First-principles data

Task: estimate the PBEsol result for beta-PtO2 (space group Pnnm).
Answer: cell volume per atom 11 Å^3/atom

Q: What does PET-MAD-S 1.6 (machine-learned potential) give for YAgSSe (space group P21)?
A: The cell volume per atom is 23 Å^3/atom.

Q: What does r2SCAN give for MgHfN2 (space group Fdd2)?
A: The cell volume per atom is 14 Å^3/atom.

Q: What does MACE-MPA-0 (machine-learned potential) give for BaAuO2 (space group C2/m)?
A: The cell volume per atom is 24 Å^3/atom.

Q: What does HSE06 give for RuPdAs (space group No. 216)?
A: The cell volume per atom is 16 Å^3/atom.

Task: estimate the r²SCAN+D3(BJ) result for AlGaS2F2 (space group No. 6).
Answer: cell volume per atom 19 Å^3/atom

Task: estimate the PBEsol result for BaAg3Sb2 (space group No. 12).
Answer: cell volume per atom 25 Å^3/atom

Q: What does HSE06 give for InGa2PSb2 (space group No. 8)?
A: The cell volume per atom is 28 Å^3/atom.